Calculated properties

When triclinic CuWO4 (space group P-1) is calculated with r²SCAN+U, the theoretical minimum direct band gap is 2.46 eV.

We ran MPB, on r²SCAN with the gap of HSE06 on MgSb2Se2S2 (space group Pnma) and found that its smallest distance between the centers of two waveguides for 1310 nm light is 895 nm.

We ran DFT (r2SCAN) on Mn3CoB4 (space group Amm2) and found that its incompressibility is 223 GPa.

We ran DFT (r2SCAN) on tetragonal SrDyAlO4 (space group I4mm) and found that its crystallographic density Dx is 6.87 g/cm3.